Relaxed structures from a DFT study of Ni(CH3CH(CH3)NCHCHNC(CH3)CH3)(iPr-dad) adsorbed on Ni/Si-terminated NiSi(010) (axes b < a < c)

They can include metastable forms and reference structures, such as a clean host or a free molecule. Learned potentials proposed many of the starting structures, and made any amorphous part.

A slab (C16H31N4Ni61Si60), relaxed in rev-vdW-DF2 with the first 48 atoms held:
172
Lattice="15.2252 0 0 -4.7476 11.3801 0 0 0 25" pbc="T T F"
Ni 6.304 1.151 6
Ni 13.917 1.151 6
Ni 0.941 2.584 6
Ni 8.554 2.584 6
Si 3.21 2.788 6
Si 10.822 2.788 6
Si -1.292 3.429 6
Si 6.32 3.429 6
Ni 2.184 4.944 6
Ni 9.797 4.944 6
Ni 4.434 6.378 6
Ni 12.046 6.378 6
Si -0.91 6.582 6
Si 6.702 6.582 6
Si 2.2 7.222 6
Si 9.813 7.222 6
Ni -1.936 8.738 6
Ni 5.677 8.738 6
Ni 0.314 10.171 6
Ni 7.926 10.171 6
Si 2.582 10.375 6
Si 10.195 10.375 6
Si -1.92 11.015 6
Si 5.693 11.015 6
Si 4.785 0.365 7.682
Si 12.397 0.365 7.682
Si 0.283 1.005 7.682
Si 7.895 1.005 7.682
Ni 2.552 1.209 7.682
Ni 10.164 1.209 7.682
Ni 4.801 2.643 7.682
Ni 12.414 2.643 7.682
Si 0.665 4.158 7.682
Si 8.277 4.158 7.682
Si 3.775 4.798 7.682
Si 11.388 4.798 7.682
Ni -1.569 5.003 7.682
Ni 6.044 5.003 7.682
Ni 0.681 6.436 7.682
Ni 8.294 6.436 7.682
Si 4.157 7.952 7.682
Si 11.77 7.952 7.682
Si -0.345 8.592 7.682
Si 7.268 8.592 7.682
Ni 1.924 8.796 7.682
Ni 9.537 8.796 7.682
Ni -3.439 10.229 7.682
Ni 4.174 10.229 7.682
Ni 8.52 2.605 9.341
Si 10.773 2.867 9.265
Si -1.244 3.372 9.283
Ni 9.773 4.983 9.341
Si -0.955 6.641 9.31
Si 2.221 7.15 9.296
Si 2.478 10.418 9.267
Si 5.778 10.949 9.251
Ni 13.934 1.095 9.386
Ni 6.25 1.18 9.356
Ni 0.965 2.557 9.366
Si 3.241 2.741 9.399
Si 6.3 3.466 9.398
Ni 2.225 4.889 9.422
Ni 4.461 6.325 9.375
Ni 11.998 6.434 9.449
Si 6.714 6.542 9.357
Si 9.819 7.266 9.379
Ni 5.696 8.684 9.354
Ni -1.981 8.756 9.385
Ni 7.972 10.137 9.353
Ni 0.232 10.173 9.403
Si 10.245 10.338 9.403
Si -1.982 11.031 9.403
Ni 10.184 1.209 10.772
Ni 4.157 10.237 10.764
Si 7.94 0.945 10.919
Ni 12.395 2.65 10.851
Ni -1.614 4.997 10.868
Si 4.083 7.971 10.935
Ni 1.904 8.753 10.865
Si 12.31 0.337 11.023
Si 0.599 4.192 10.989
Si 11.37 4.756 11.011
Ni 0.651 6.458 10.954
Ni 8.296 6.459 11.026
Si 4.793 0.378 11.093
Si 0.281 1.06 11.089
Ni 4.805 2.636 11.136
Si 8.381 4.165 11.079
Si 3.863 4.77 11.129
Si -0.422 8.556 11.1
Si 7.281 8.652 11.065
Ni 9.546 8.782 11.112
Ni 2.563 1.167 11.159
Ni 6.152 4.98 11.2
Ni -3.475 10.3 11.219
Si -3.219 8.062 11.258
Ni 5.476 8.864 12.443
Ni 6.444 0.966 12.546
Ni 13.737 1.269 12.522
Ni 8.743 2.376 12.505
Si 6.595 3.181 12.544
Ni 2.128 4.948 12.487
Ni 4.421 6.454 12.544
Ni 0.47 10.065 12.475
Ni 0.767 2.661 12.557
Ni 9.882 4.802 12.647
Ni 12.005 6.307 12.593
Si -0.947 6.473 12.563
Si 2.281 7.248 12.599
Si 2.761 10.281 12.614
Si 9.889 10.586 12.603
Si 5.517 11.186 12.604
Si 11.008 2.733 12.676
Si 3.058 2.794 12.733
Si -1.348 3.557 12.686
Si 6.66 6.842 12.673
Ni 7.661 10.19 12.749
Si 9.636 7.093 12.806
Si -1.67 10.963 12.806
Ni -1.634 8.625 13.171
Ni 11.006 8.794 13.339
N 8.066 7.337 14.008
C 7.803 8.763 14.309
N 3.296 0.466 14.384
C 3.339 1.977 14.512
H 7.736 4.563 14.543
H 9.496 4.983 14.603
H 6.79 8.883 14.711
H 5.508 1.912 14.834
H 1.173 2.176 14.859
H -2.241 5.834 14.851
H 0.274 6.437 14.927
H 4.768 3.524 15.018
N 10.086 9.39 15
C 8.507 5.106 15.111
N -1.396 8.718 15.078
C 8.766 9.489 15.065
C 4.621 2.447 15.209
C 2.133 2.446 15.337
C 8.139 6.565 15.319
H 14.684 0.73 15.432
H 2.155 3.542 15.445
H 5.992 6.255 15.519
C -1.112 11.174 15.514
H 11.814 6.961 15.575
H -3.411 10.375 15.581
C -2.437 6.476 15.724
H 8.33 10.228 15.747
C -1.073 9.812 15.797
C 0.06 6.863 15.921
H 8.948 7.057 15.889
C -1.33 7.5 15.959
C 10.825 10.191 16.015
H 8.621 4.605 16.085
C 6.833 6.652 16.111
H 0.842 7.604 16.147
C 14.942 0.168 16.343
H 2.155 1.994 16.344
H 4.577 2.319 16.305
H 3.915 0.415 16.366
H 6.587 7.676 16.417
H 12.727 5.812 16.602
H 0.119 6.046 16.657
H -0.779 9.63 16.839
H 0.438 0.758 16.924
H 14.037 0.075 16.963
H 6.925 6.043 17.022
H -1.483 7.878 16.987
H 11.446 8.392 17.091
C 10.995 9.37 17.296
H 10.014 9.204 17.77
H -3.589 9.907 18.013

A slab (C16H31N4Ni61Si60), relaxed in rev-vdW-DF2 with the first 48 atoms held:
172
Lattice="15.2252 0 0 -4.7476 11.3801 0 0 0 25" pbc="T T F"
Ni 6.304 1.151 6
Ni 13.917 1.151 6
Ni 0.941 2.584 6
Ni 8.554 2.584 6
Si 3.21 2.788 6
Si 10.822 2.788 6
Si -1.292 3.429 6
Si 6.32 3.429 6
Ni 2.184 4.944 6
Ni 9.797 4.944 6
Ni 4.434 6.378 6
Ni 12.046 6.378 6
Si -0.91 6.582 6
Si 6.702 6.582 6
Si 2.2 7.222 6
Si 9.813 7.222 6
Ni -1.936 8.738 6
Ni 5.677 8.738 6
Ni 0.314 10.171 6
Ni 7.926 10.171 6
Si 2.582 10.375 6
Si 10.195 10.375 6
Si -1.92 11.015 6
Si 5.693 11.015 6
Si 4.785 0.365 7.682
Si 12.397 0.365 7.682
Si 0.283 1.005 7.682
Si 7.895 1.005 7.682
Ni 2.552 1.209 7.682
Ni 10.164 1.209 7.682
Ni 4.801 2.643 7.682
Ni 12.414 2.643 7.682
Si 0.665 4.158 7.682
Si 8.277 4.158 7.682
Si 3.775 4.798 7.682
Si 11.388 4.798 7.682
Ni -1.569 5.003 7.682
Ni 6.044 5.003 7.682
Ni 0.681 6.436 7.682
Ni 8.294 6.436 7.682
Si 4.157 7.952 7.682
Si 11.77 7.952 7.682
Si -0.345 8.592 7.682
Si 7.268 8.592 7.682
Ni 1.924 8.796 7.682
Ni 9.537 8.796 7.682
Ni -3.439 10.229 7.682
Ni 4.174 10.229 7.682
Si 10.778 2.818 9.299
Si -1.257 3.371 9.286
Ni 9.775 4.968 9.347
Si -0.955 6.644 9.312
Si 2.224 7.201 9.328
Ni 7.945 10.138 9.342
Si 2.539 10.384 9.323
Si 5.731 10.973 9.306
Ni 6.271 1.133 9.386
Ni 13.914 1.099 9.362
Ni 0.956 2.561 9.351
Ni 8.533 2.587 9.364
Si 3.225 2.76 9.371
Si 6.302 3.407 9.363
Ni 2.209 4.918 9.391
Ni 4.451 6.359 9.372
Ni 12.007 6.409 9.41
Si 6.723 6.578 9.368
Si 9.811 7.243 9.366
Ni 5.697 8.707 9.383
Ni -1.96 8.762 9.366
Ni 0.272 10.171 9.37
Si 10.203 10.352 9.354
Si -1.928 11.035 9.37
Ni 10.202 1.176 10.929
Ni 12.396 2.622 10.886
Ni -1.602 4.987 10.87
Ni 0.661 6.464 10.93
Ni 4.174 10.236 10.946
Si 12.381 0.307 11.048
Si 0.273 1.031 11.045
Si 7.945 0.967 10.989
Si 0.594 4.191 10.973
Si 11.377 4.736 11.006
Ni 6.074 4.971 11.048
Si 4.113 7.975 11.009
Ni 1.906 8.793 10.979
Ni -3.469 10.259 11.048
Si 4.744 0.291 11.14
Ni 2.539 1.199 11.1
Ni 4.77 2.598 11.102
Si 8.345 4.204 11.067
Si 3.814 4.742 11.074
Ni 8.313 6.479 11.072
Si -0.357 8.64 11.098
Si 7.336 8.683 11.102
Ni 9.605 8.789 11.098
Si 11.865 8.009 11.155
Ni 6.368 1.045 12.531
Ni 13.829 1.211 12.516
Ni 8.654 2.508 12.511
Ni 0.787 2.64 12.526
Si 6.506 3.276 12.534
Ni 2.104 4.937 12.478
Ni 12.029 6.295 12.532
Ni 4.35 6.373 12.542
Si -0.942 6.516 12.53
Si 6.552 6.72 12.525
Ni 5.598 8.79 12.527
Ni 9.876 4.842 12.638
Si 2.225 7.212 12.637
Si 2.613 10.374 12.64
Si 10.94 2.745 12.68
Si 3.08 2.833 12.722
Si -1.357 3.496 12.659
Si 10.141 10.543 12.705
Si 5.748 11.064 12.671
Si 9.813 7.169 12.773
Ni 0.332 10.107 12.826
Ni 7.915 10.163 12.796
Si -2.014 11.111 12.796
Ni -1.79 8.635 12.864
Ni -3.48 9.834 14.094
N 3.346 0.56 14.32
N 9.014 7.678 14.278
C 3.346 2.026 14.521
H 8.777 4.891 14.462
C 8.449 8.999 14.473
C -0.351 11.142 14.721
H 1.163 2.025 14.783
H 7.39 8.928 14.764
N -1.704 9.03 14.834
H 5.509 2.301 14.857
C -0.492 9.74 14.85
H 10.45 5.361 14.983
H 12.393 6.395 14.955
H 5.292 0.217 15.15
H -0.265 6.606 15.074
C 9.386 5.399 15.25
C 2.07 2.411 15.285
C 4.539 2.535 15.321
H 6.761 6.308 15.262
H 0.366 9.242 15.308
H 1.978 3.506 15.355
H 4.473 3.631 15.4
C 9.123 9.912 15.368
C 8.877 6.816 15.489
N 10.415 10.134 15.468
H 11.373 7.719 15.58
C -2.961 7.113 15.786
H 14.507 1.362 15.859
C -1.732 7.989 15.913
C 7.439 6.733 16.021
C -0.485 7.104 16.034
H 8.449 10.493 16.015
H 9.253 4.784 16.154
H 2.102 1.988 16.304
H 4.531 2.121 16.346
H 9.492 7.272 16.292
H 7.035 7.704 16.335
H -3.354 11.325 16.332
H 0.418 7.637 16.36
C -4.37 10.997 16.6
H 12.107 6.539 16.713
C 14.727 0.857 16.811
H -0.685 6.318 16.777
H 7.426 6.07 16.899
H -1.818 8.573 16.854
H 13.773 0.612 17.301
H 0.027 1.567 17.467
H -3.651 9.274 17.733
C 10.941 10.159 17.879
H 9.937 9.817 18.178
H -3.865 10.757 18.703

A slab (C16H31N4Ni61Si60), relaxed in rev-vdW-DF2 with the first 48 atoms held:
172
Lattice="15.2252 0 0 -4.7476 11.3801 0 0 0 25" pbc="T T F"
Ni 6.304 1.151 6
Ni 13.917 1.151 6
Ni 0.941 2.584 6
Ni 8.554 2.584 6
Si 3.21 2.788 6
Si 10.822 2.788 6
Si -1.292 3.429 6
Si 6.32 3.429 6
Ni 2.184 4.944 6
Ni 9.797 4.944 6
Ni 4.434 6.378 6
Ni 12.046 6.378 6
Si -0.91 6.582 6
Si 6.702 6.582 6
Si 2.2 7.222 6
Si 9.813 7.222 6
Ni -1.936 8.738 6
Ni 5.677 8.738 6
Ni 0.314 10.171 6
Ni 7.926 10.171 6
Si 2.582 10.375 6
Si 10.195 10.375 6
Si -1.92 11.015 6
Si 5.693 11.015 6
Si 4.785 0.365 7.682
Si 12.397 0.365 7.682
Si 0.283 1.005 7.682
Si 7.895 1.005 7.682
Ni 2.552 1.209 7.682
Ni 10.164 1.209 7.682
Ni 4.801 2.643 7.682
Ni 12.414 2.643 7.682
Si 0.665 4.158 7.682
Si 8.277 4.158 7.682
Si 3.775 4.798 7.682
Si 11.388 4.798 7.682
Ni -1.569 5.003 7.682
Ni 6.044 5.003 7.682
Ni 0.681 6.436 7.682
Ni 8.294 6.436 7.682
Si 4.157 7.952 7.682
Si 11.77 7.952 7.682
Si -0.345 8.592 7.682
Si 7.268 8.592 7.682
Ni 1.924 8.796 7.682
Ni 9.537 8.796 7.682
Ni -3.439 10.229 7.682
Ni 4.174 10.229 7.682
Si 10.716 2.886 9.235
Si -1.197 3.343 9.23
Si -1.014 6.678 9.243
Si 2.298 7.135 9.243
Si 5.795 10.906 9.237
Ni 4.487 6.32 9.338
Si 2.489 10.437 9.251
Ni 13.956 1.084 9.354
Ni 6.246 1.177 9.364
Ni 0.985 2.532 9.366
Ni 8.481 2.613 9.398
Si 3.259 2.743 9.414
Si 6.277 3.441 9.383
Ni 2.225 4.877 9.392
Ni 9.737 4.995 9.355
Ni 11.948 6.434 9.417
Si 6.763 6.541 9.392
Si 9.761 7.283 9.413
Ni 5.722 8.644 9.41
Ni -2.01 8.791 9.396
Ni 7.991 10.108 9.369
Ni 0.244 10.204 9.377
Si -1.998 11.067 9.43
Si 10.274 10.325 9.454
Ni 10.185 1.175 10.721
Ni 12.389 2.664 10.705
Ni -1.586 4.998 10.705
Ni 4.162 10.188 10.734
Ni 0.667 6.455 10.768
Ni 1.958 8.748 10.777
Si 12.343 0.395 10.933
Si 7.926 0.911 10.949
Si 0.558 4.202 10.923
Si -0.309 8.544 10.939
Si 11.353 4.732 11.02
Si 4.106 7.865 11.029
Si 4.797 0.385 11.115
Si 3.814 4.859 11.128
Ni 6.115 4.969 11.093
Si 0.251 1.086 11.152
Ni 2.565 1.23 11.183
Ni 4.751 2.678 11.217
Si 8.455 4.203 11.195
Ni 8.288 6.477 11.165
Si 11.812 7.99 11.214
Si 7.293 8.639 11.167
Ni 9.572 8.785 11.22
Ni -3.476 10.319 11.318
Ni 13.611 1.395 12.539
Ni 8.794 2.329 12.481
Ni 1.978 5.023 12.474
Ni 12.28 6.16 12.5
Ni 5.479 8.879 12.486
Ni 0.5 9.987 12.465
Ni 6.433 0.947 12.606
Si 11.112 2.608 12.627
Ni 0.639 2.776 12.585
Si 6.618 3.207 12.556
Si -1.502 3.739 12.624
Si -0.699 6.616 12.638
Si 6.477 6.732 12.649
Si 2.088 7.316 12.595
Ni -1.774 8.682 12.603
Si 2.789 10.236 12.566
Ni 7.685 10.335 12.613
Si 5.516 11.209 12.613
Si 10.033 6.988 12.726
Si 9.894 10.655 12.696
Si 2.945 2.942 12.805
Ni 4.247 6.356 12.781
Si -1.612 10.988 12.814
Ni 10.009 4.664 12.856
Ni 5.13 3.24 14.156
N 3.103 2.189 14.439
C 3.4 0.752 14.501
H 7.629 4.12 14.518
N 5.226 5.324 14.456
N 9.059 5.547 14.532
C 6.564 5.995 14.479
H 0.315 2.325 14.604
C 7.798 5.206 14.603
C 9.595 6.926 14.645
H 7.885 8.336 14.617
H 7.759 1.331 14.829
C 4.765 0.503 14.993
N 5.682 1.428 14.986
H 3.618 7.554 14.979
H 11.534 6.008 15.099
H 6.538 6.888 15.112
H 2.694 0.235 15.177
C 8.722 8.015 15.256
H 2.287 10.337 15.346
H 2.152 3.765 15.387
H 11.465 7.766 15.396
H 9.342 8.908 15.426
H 0.226 10.881 15.39
C 10.894 6.827 15.461
C 7.008 1.139 15.62
C 0.846 2.086 15.55
C 2.254 2.68 15.565
H 3.521 5.136 15.627
H 0.84 0.991 15.664
C 4.478 5.675 15.715
C 4.135 7.163 15.868
H 5.025 7.788 16.048
C 2.452 11.094 16.127
H 8.328 7.696 16.239
H 0.242 2.514 16.365
H 7.222 3.173 16.38
H 10.649 6.633 16.521
H 3.494 10.987 16.464
C 7.26 2.14 16.745
H 3.466 7.291 16.734
C 2.916 2.449 16.924
H 3.949 2.815 16.934
H 5.477 4.142 16.907
C 5.208 5.202 16.974
H 1.797 10.874 16.986
H 6.134 5.777 17.136
H 2.928 1.379 17.187
H 8.259 1.968 17.171
H 6.515 2.021 17.549
H 2.35 2.974 17.708
H 4.57 5.341 17.86

A slab (C16H31N4Ni61Si60), relaxed in rev-vdW-DF2 with the first 48 atoms held:
172
Lattice="15.2252 0 0 -4.7476 11.3801 0 0 0 25" pbc="T T F"
Ni 6.304 1.151 6
Ni 13.917 1.151 6
Ni 0.941 2.584 6
Ni 8.554 2.584 6
Si 3.21 2.788 6
Si 10.822 2.788 6
Si -1.292 3.429 6
Si 6.32 3.429 6
Ni 2.184 4.944 6
Ni 9.797 4.944 6
Ni 4.434 6.378 6
Ni 12.046 6.378 6
Si -0.91 6.582 6
Si 6.702 6.582 6
Si 2.2 7.222 6
Si 9.813 7.222 6
Ni -1.936 8.738 6
Ni 5.677 8.738 6
Ni 0.314 10.171 6
Ni 7.926 10.171 6
Si 2.582 10.375 6
Si 10.195 10.375 6
Si -1.92 11.015 6
Si 5.693 11.015 6
Si 4.785 0.365 7.682
Si 12.397 0.365 7.682
Si 0.283 1.005 7.682
Si 7.895 1.005 7.682
Ni 2.552 1.209 7.682
Ni 10.164 1.209 7.682
Ni 4.801 2.643 7.682
Ni 12.414 2.643 7.682
Si 0.665 4.158 7.682
Si 8.277 4.158 7.682
Si 3.775 4.798 7.682
Si 11.388 4.798 7.682
Ni -1.569 5.003 7.682
Ni 6.044 5.003 7.682
Ni 0.681 6.436 7.682
Ni 8.294 6.436 7.682
Si 4.157 7.952 7.682
Si 11.77 7.952 7.682
Si -0.345 8.592 7.682
Si 7.268 8.592 7.682
Ni 1.924 8.796 7.682
Ni 9.537 8.796 7.682
Ni -3.439 10.229 7.682
Ni 4.174 10.229 7.682
Si 10.812 2.812 9.349
Ni 12.049 6.356 9.347
Si 2.216 7.161 9.293
Si 9.822 7.183 9.328
Ni 5.673 8.722 9.329
Ni 7.928 10.155 9.345
Si 2.562 10.44 9.306
Si -1.933 10.982 9.338
Si 5.716 10.995 9.31
Ni 13.917 1.145 9.371
Ni 6.274 1.172 9.374
Ni 0.963 2.585 9.376
Ni 8.527 2.591 9.354
Si 3.267 2.794 9.411
Si -1.278 3.42 9.355
Si 6.259 3.434 9.403
Ni 2.188 4.909 9.36
Ni 9.787 4.927 9.377
Ni 4.434 6.346 9.354
Si -0.9 6.558 9.361
Si 6.692 6.554 9.36
Ni -1.952 8.706 9.398
Ni 0.291 10.204 9.383
Si 10.205 10.368 9.37
Ni 1.952 8.807 10.825
Ni 4.173 10.263 10.944
Si 12.336 0.37 10.997
Si 0.315 0.965 11.023
Si 7.911 0.983 11.016
Ni 2.573 1.194 10.956
Ni 10.169 1.204 10.959
Ni 8.263 6.435 11.036
Si 4.144 8.009 10.96
Si -0.28 8.53 10.963
Si 7.243 8.583 11.023
Ni 9.515 8.739 10.973
Si 4.759 0.433 11.092
Ni 12.39 2.666 11.051
Si 0.73 4.183 11.072
Si 8.281 4.152 11.063
Si 3.713 4.847 11.099
Si 11.419 4.861 11.087
Ni -1.528 4.998 11.053
Ni 6.042 4.968 11.104
Ni 0.719 6.435 11.072
Si 11.729 7.9 11.074
Ni -3.451 10.225 11.099
Ni 4.684 2.715 11.343
Ni -1.898 8.684 12.438
Ni 0.36 10.081 12.438
Ni 13.858 1.061 12.495
Ni 4.402 6.472 12.503
Ni 7.822 10.155 12.546
Ni 6.354 1.019 12.595
Ni 0.939 2.522 12.557
Ni 8.578 2.488 12.588
Si -1.183 3.314 12.559
Ni 9.775 4.903 12.598
Si 2.298 7.434 12.642
Ni 5.605 8.776 12.568
Si 10.052 10.355 12.574
Si 10.783 2.837 12.654
Si 6.488 3.299 12.688
Si -0.902 6.623 12.718
Si 6.656 6.719 12.668
Si 9.862 7.175 12.679
Si 2.626 10.296 12.678
Si -1.809 10.944 12.661
Si 5.697 11.058 12.698
Ni 2.073 5.114 12.787
Ni 12.042 6.365 12.757
Si 3.165 3.031 13.013
N 2.129 1.899 14.056
H 4.84 5.317 14.295
C 2.585 0.504 14.363
Ni -0.024 4.08 14.364
N 3.012 4.33 14.393
N -0.726 6.07 14.448
H 4.691 1.075 14.647
C -2.196 6.009 14.621
H 13.982 1.143 14.727
H -0.119 8.795 14.656
H -4.209 11.187 14.748
C 1.428 2.659 15.038
C 12.574 4.767 15.133
C 4.148 5.001 15.103
H -2.663 6.903 15.059
C 3.87 0.589 15.2
H 11.774 2.335 15.24
N 13.362 3.715 15.224
C 1.912 3.976 15.22
H -2.935 10.032 15.182
C -3.198 11.101 15.174
H 1.065 6.69 15.28
H 3.179 6.952 15.265
H 5.278 3.159 15.421
H 11.522 4.696 15.443
C 0.001 6.8 15.54
H -0.531 10.965 15.481
C -0.31 8.291 15.617
C 13.561 1.277 15.742
H 0.913 2.116 15.828
C 12.703 2.523 15.821
C 3.748 6.247 15.887
H -1.359 8.475 15.902
H 12.957 0.385 15.967
C 4.893 4.011 15.998
H 3.679 1.16 16.126
H 1.518 0.062 16.225
H 1.805 4.501 16.169
H 4.664 6.764 16.211
H 0.332 8.758 16.381
H 14.393 1.317 16.462
H 5.75 4.513 16.47
H 4.236 3.631 16.797
H 3.168 6.003 16.791
H -0.106 5.071 16.892
C -0.263 6.158 16.905
H -1.3 6.338 17.226
C 12.326 2.8 17.282
H 11.629 3.642 17.38
H 11.849 1.91 17.719
H 0.402 6.609 17.657
H 13.231 3.031 17.867
